According to BEEF-vdW, ScZn2Zr [No. 63] (remark: doubtful: it includes the strain energy of another functional's geometry) has an E_form of -0.31 eV atom⁻¹.
According to r2SCAN+SOC, the point defect Cd_Al in Al2BRh6 [No. 225] (1 in 8) has a density of states within about 0.4 eV of the Fermi energy of 0.723 states/eV per atom.
At the r2SCAN+SOC level, the point defect Sb_Ta (site 1 of 3) in S3Ta2 [No. 182] (1 in 24) shows a density of states within about 0.4 eV of the Fermi energy of 0.412 states/eV per atom.
According to r2SCAN+SOC, the point defect Al_Mg in MgPdPt6 [No. 225] (1 in 4) has a density of states within about 0.4 eV of the Fermi energy of 0.934 states/eV per atom.
At the PET-OMat-S (machine-learned potential) level, the (110) surface plane of Pb4SeSnTe4 [No. 107] (12.7 Å film) shows a specific surface energy of 0.10 J/m^2.
According to DFT-PBEsol, the point defect In_Mg^{0} in InMgRh2 [No. 123] (32-atom cell, from the pure elements) has a formation energy of -0.06 eV.
According to r2SCAN-L, the (110) surface plane of ordered Sr0.8Ca0.2O [No. 87] (22.6 Å film) (remark: doubtful: it includes the strain energy of another functional's geometry) has a specific surface energy of 1.00 J/m^2.
According to DFT-PBEsol, the point defect V_K^{0} in AuKO2 [No. 63] (48-atom cell, from the pure elements) has a formation energy of 3.54 eV.